First-principles data

Compound; System; Functional; Shortest bond length Hf-F [Å]; Longest bond length Hf-F [Å]; Bond length Hf-Ru (to the surface) [Å]; Height above the adsorbate-free surface's top heavy atom [Å]
bare Ru(0001); Hf atom (bonded to 4 F, and to Ru of the surface) of intact adsorbed HfF4, coverage 0.99 per nm²; r2SCAN+rVV10; 1.90; 2.03; 2.64; 2.4